DFT results

r2SCAN gives tetragonal Ni4Nb4TaP4 (space group I4/m, tetragonal) a 400–700 nm absorption cross section per volume of a sphere in water in the small-particle limit of 12 μm²/μm³ and a 700–1350 nm absorption cross section per volume of a sphere in water in the small-particle limit of 4.3 μm²/μm³.
r2SCAN predicts that Sr2MgPd3Sb4 (space group P-4m2) has a 400–700 nm absorption cross section per volume of a sphere in water in the small-particle limit of 19 μm²/μm³ and a 700–1350 nm absorption cross section per volume of a sphere in water in the small-particle limit of 11 μm²/μm³.